HSE06 run on Ga-site Cu near the a-Al2O3/a-InGaZnO4 interface, d = 0.5 Å from interface 2 into a-InGaZnO4, local coordination 5 × O (remark: one site in one model; one charge is only metastable; the glass itself may hold the carrier; includes rebonding) finished: vertical charge transition level above the VBM of amorphous InGaZnO4 (charge -2 → -1) = 0.98 eV, E_rel (q: -2 → -1, after the vertical transition) = 2.18 eV, total mass-weighted displacement, -1/-2 = 13.4 amu^½ Å
HSE06 run on Hf-site Zn near the a-HfO2/a-InGaZnO4 interface, d = 2.6 Å from interface 2 into a-HfO2, local coordination 6 × O (remark: one site in one model; a metastable level; includes a wider rearrangement of the stack; involves a charge at which the stack's own anions bond to each other; not converged with the cell's size; this method missed its lab check; includes rebonding) finished: vertical charge transition level above the VBM of amorphous InGaZnO4 (charge +1 → 0) = 3.49 eV, E_rel (q: +1 → 0, after the vertical transition) = 1.68 eV, vertical charge transition level above the VBM of amorphous InGaZnO4 (charge 0 → +1) = 0.28 eV, E_rel (q: 0 → +1, after the vertical transition) = 1.53 eV, total mass-weighted displacement, +1/0 = 7.8 amu^½ Å